Simulation summary

## Si-I, Si–Sn defect pair (Si_i–Sn_Si), charge +1, spin 1/2, about Cs symmetry, nucleus: Si with 4 Si at 2.35 to 2.38 Å, 3.06 Å from the atom with the most spin, mean of 2 alike
PBEsol on HSE06 geometries results
remark: this charge is never the stable one
∫(ρ↑ − ρ↓) dV over the atom's Voronoi cell: 0.021 electrons